DFT results

α-cristobalite SiO2(101) with 4.9 NH2 per nm² and adsorbed H2S, coverage 0.61 per nm², intact by ωB97M-V//r2SCAN+rVV10 (remark: not checked against measurements; the surface is metastable, as it has a lower form) -> ΔE_ads (negative means binding) -0.42 eV
EtSH adsorbed on fluorinated monoclinic HfO2(-111), with 18.3 F per nm², coverage 0.76 per nm², intact by RPA@PBEsol//r2SCAN+rVV10 (remark: not checked against measurements; the surface is metastable, as it has a lower form; a bond of the surface opens) -> ΔE_ads (negative means binding) -0.84 eV
CoCp(CO)2 adsorbed on bare Si(100), with buckled dimers (p(2×2)), coverage 0.85 per nm², intact by r2SCAN+rVV10 (remark: this method missed its lab check; partly dissociated, with a bond stretched by over 18%) -> ΔE_ads (negative means binding) -2.10 eV
CF3CH2OH adsorbed on the hydroxylated α-Al2O3 (0001) surface (15.3 bridging OH nm⁻²), coverage 0.73 per nm², intact by HSE06-D3//r2SCAN+rVV10 (remark: not checked against measurements) -> ΔE_ads (negative means binding) -0.85 eV